{"compound": "gas-phase silylation WH2Cp2 + Si2H6 → WH(SiH3)Cp2 + SiH4", "method": "ωB97X-D3(BJ)", "distance between the newly bonded W and Si atoms in the first product [angstrom]": 2.52, "W–Si Mayer bond order in the first product (new bond)": 0.95, "W Hirshfeld charge (first product) [e]": 0.15, "Si-H distance (new bond, second product) [angstrom]": 1.48, "Si–H Mayer bond order in the second product (new bond)": 0.96, "partial atomic charge of silicon in the second product (Hirshfeld method) [e]": 0.29}